DFT results

Rh2O3(II)-type Ga2O3(100) surface, 14.7 Å thick
functional: r²SCAN+D3(BJ)
remark: doubtful: the cell isn't fully relaxed
computed minimum direct energy gap: 3.092 eV
measured: bulk Ga2O3 (β, C2/m): smallest direct gap = 4.9 eV (ARPES)

K4AgCl5 in I4
functional: hybrid DFT (HSE06)
computed minimum direct energy gap: 4.763 eV

SrIn2SnO6(11-20) surface in R-3, 8.3 Å thick
functional: HISS+SOC
computed minimum direct energy gap: 4.050 eV

In3GaSe4 in Pm, freestanding sheet, 2L
functional: DFT (LDA)
computed minimum direct energy gap: 0.978 eV